| Formula | Symmetry | Case | Functional | Remark | Result |
|---|---|---|---|---|---|
| BiInF6 | No. 143 | - | DFT (r2SCAN) | - | hole effective mass (harmonic mean over directions) 7.108 m_0; energy per atom referenced to the R-3 atomic arrangement 1.783 meV/atom |
| Mg2Pb3S3Se2 | Imm2 | +1% biaxial strain in the (001) plane | DFT (r2SCAN) | - | hole effective mass (harmonic mean over directions) 0.279 m_0; strain-induced change in total energy 1.622 meV/atom; ⟨σ_∥⟩ (tension positive) 1.081 GPa |
| PbSnZn2Te4 | No. 156 | - | DFT (r2SCAN) | - | hole effective mass (harmonic mean over directions) 0.406 m_0; median optical transition energy 3.712 eV |
| Mg3Cd2HgSe6 | No. 156 | at 2 GPa | DFT (r2SCAN) | - | hole effective mass (harmonic mean over directions) 0.381 m_0 |
| TiGeO4 | No. 82 | +0.75% biaxial strain in the (001) plane | DFT (r2SCAN) | doubtful | hole effective mass (harmonic mean over directions) 3.305 m_0 |
| C4H10N4O2 | P-1 | - | HSE06+D3 | doubtful | hole effective mass (harmonic mean over directions) 6.692 m_0 |
| C16H11ClO | No. 1 | - | r2SCAN+rVV10 | - | hole effective mass (harmonic mean over directions) 2.493 m_0 |
| CrInO4 | No. 164 | - | DFT (PBEsol) | - | hole effective mass (harmonic mean over directions) 1.783 m_0 |